DFT results

According to ωB97M-V//r2SCAN+rVV10, the reaction Zr* + F* + HI(g) → ZrI* + HF(g) at a top Zr atom (originally bonded to 6 F; already out on the surface, 6.4 Å from its lattice site) on fluorinated monoclinic ZrO2(-111), with 18.0 F per nm² (in a rebuilt form of the surface, 1.33 nm² cell) (remark: not checked against measurements; the surface has many rebuilt forms, and lower ones may exist; the surface is metastable, as it has a lower form) has a reaction energy ΔE for taking up the ligand of 0.36 eV.

At the rev-vdW-DF2//r2SCAN+rVV10 level, the reaction ZrBr* + F* + HBr(g) → ZrBr2* + HF(g) at a top Zr atom (originally bonded to 6 F) on glassy ZrF4 (1.39 nm² cell) (remark: not checked against measurements; one site of one small amorphous model) shows a reaction energy ΔE for taking up the ligand of 0.63 eV.

At the RPBE//r2SCAN+rVV10 level, the reaction Al* + N2H4(g) → Al(N2H4)* at the added Al atom (originally bonded to 5 F) on α-AlF3(01-12) carrying one AlF3 adspecies (1.92 nm² cell) (remark: not checked against measurements; a state may be metastable) shows a reaction energy ΔE for taking up the ligand of -1.15 eV.